First-principles data

According to HSEsol, monoclinic ThTl₂Br₆ (C2/c, #15) has an average volume per atom of 32 A^3/atom.